amorphous In2O3, interstitial N | HSE06 (remark: this method missed its lab check; a learned potential made the glass; often inside a band) | standard deviation over sites of the vertical level above valence band (charge -2 to -3): 0.16 eV
amorphous La2O3, Yb on La's site | HSE06 (remark: this method missed its lab check; a learned potential made the glass; often inside a band) | standard deviation over sites of the vertical level above valence band (charge 0 to -1): 0.20 eV
amorphous AlMgO (atomic ratio Al:Mg:O = 28.6:14.3:57.1), Cl_i | HSE06 (remark: this method missed its lab check; a learned potential made the glass; often inside a band) | standard deviation over sites of the vertical level above valence band (charge +1 to 0): 0.25 eV
amorphous AlHfO (atomic ratio Al:Hf:O = 25:12.5:62.5), Mg_Al | HSE06 (remark: this method missed its lab check; a learned potential made the glass) | standard deviation over sites of the vertical level above valence band (charge 0 to -1): 0.33 eV